Calculated properties

Formula	System	Functional	Remark	Total net spin on hafnium atoms [electrons]	Total net spin on oxygen atoms [electrons]
m-HfO2	O self-interstitial paired with the O self-interstitial, spin-1/2 center with charge -1 and roughly C1 symmetry	PBEsol on HSE06 geometries	this charge is never the stable one	-0.02	1.02